Calculated properties

ZrIrNiSi2 [I-4m2, no. 119] by GGA-PBEsol => lowest optical phonon at the zone centre (negative if imaginary) 137.0 cm⁻¹
InBiS4 [P2/c, no. 13] by MACE-MPA-0 (machine-learned potential) => lowest optical phonon at the zone centre (negative if imaginary) -47.86 cm⁻¹
Co2Ni3Ag [P4/mmm] by r²SCAN => lowest optical phonon at the zone centre (negative if imaginary) 85.08 cm⁻¹
RbYS2 [P63/mmc, no. 194], +1.5% biaxial strain in the (10-10) plane by r²SCAN => lowest optical phonon at the zone centre (negative if imaginary) 43.82 cm⁻¹
Cu2ZnGeS3Te [Cm, no. 8], +1.5% shear strain between [001] and [010] by GGA-PBEsol => lowest optical phonon at the zone centre (negative if imaginary) 67.70 cm⁻¹
La3Bi2Se [Immm] by r²SCAN => lowest optical phonon at the zone centre (negative if imaginary) 53.21 cm⁻¹
cubic Hf3N4 [I-43d, no. 220], +1.5% uniaxial strain along [110] by GGA-PBEsol => lowest optical phonon at the zone centre (negative if imaginary) 96.02 cm⁻¹
TiMoVCrC2 [P4mm, no. 99] by GGA-PBEsol => lowest optical phonon at the zone centre (negative if imaginary) 161.8 cm⁻¹